Simulation summary

substitutional F on the O site in amorphous Ga-Zn-O (Ga:Zn = 1:2), averaged over sites by HISS (remark: a learned potential made the glass; not checked against measurements) -> reaction energy ΔE for V_O (charge 0) + ½F2 → filled site (charge +1) with EF at the conduction band minimum (negative if favourable) -4.16 eV, reaction energy ΔE for V_O (charge +2) + ½F2 → filled site (charge +1) with EF at the conduction band minimum (negative if favourable) -5.79 eV
substitutional N on the O site in amorphous Ga-Zn-O (Ga:Zn = 1:1), at an O site with original Ga–O bond lengths of 1.85, 1.86 and 1.87 Å by HSE06 (remark: a learned potential made the glass; not checked against measurements, and a related check on crystals missed; one site in one model) -> reaction energy ΔE for V_O (charge 0) + ½N2 → filled site (charge -1) with EF at the conduction band minimum (negative if favourable) -0.19 eV, reaction energy ΔE for V_O (charge +2) + ½N2 → filled site (charge -1) with EF at the conduction band minimum (negative if favourable) -2.03 eV
Cl on O's site in amorphous In-Zn oxide (In:Zn = 1:3), at an O site originally bonded to Zn at 1.92 Å, Zn at 2.15 Å, In at 2.17 Å, In at 2.43 Å by r2SCAN (remark: a learned potential made the glass; not checked against measurements; one site in one model; includes a lasting rearrangement of the glass) -> reaction energy ΔE for V_O (charge 0) + ½Cl2 → filled site (charge +1) with EF at the conduction band minimum (negative if favourable) -2.42 eV, reaction energy ΔE for V_O (charge +2) + ½Cl2 → filled site (charge +1) with EF at the conduction band minimum (negative if favourable) -1.89 eV
substitutional Cl on the O site in amorphous Ga-Zn-O (Ga:Zn = 1:5), 3-fold O site, pre-defect distances 1.80/1.82 Å to Ga and 1.96 Å to Zn by HSE06 (relaxed in HSE06) (remark: a learned potential made the glass; not checked against measurements; one site in one model; includes a lasting rearrangement of the glass) -> reaction energy ΔE for V_O (charge 0) + ½Cl2 → filled site (charge +1) with EF at the conduction band minimum (negative if favourable) -1.79 eV, reaction energy ΔE for V_O (charge +2) + ½Cl2 → filled site (charge +1) with EF at the conduction band minimum (negative if favourable) -3.46 eV